DFT results

schafarzikite-type NiO4Sb2 by Boltzmann equation in r2SCAN+U → coherence fraction κC/κL at 300 K (r2SCAN+U, BTE) 9.00 %, r2SCAN+U BTE mode-averaged phonon linewidth normalized by frequency at 300 K 2.00 %
FFeO3Se in P21/c, No. 14 by Boltzmann equation in r2SCAN+U → coherence fraction κC/κL at 300 K (r2SCAN+U, BTE) 8.63 %, r2SCAN+U BTE mode-averaged phonon linewidth normalized by frequency at 300 K 2.01 %